Calculated properties

ωB97M-V/SMD//B3LYP-D4 run on cleavage of the SiH-Si backbond by NH2O⁻ in water at a corner of the H-capped Si10 cage model of Si(111), 3 further explicit waters, etchant at 1 mol/L, associative path (remark: this method missed its lab check; no saddle was found, so a constrained structure stands in for it) finished: electronic energy of the second transition state relative to the separated reactants (Si-Si breaks) = -12.1 kJ/mol